LiF (Fm-3m): calculated and measured properties

Band gap
- calculated, HSE06: 11.83 eV
- calculated, dielectric-dependent hybrid r²SCAN: 16.02 eV
- calculated, r²SCAN+rVV10: 10.43 eV
- experiment: 14.2 eV (bulk)
- experiment: 13.7 eV (rock salt, mostly low-temperature values)
- experiment: 13.6 eV (NaCl structure)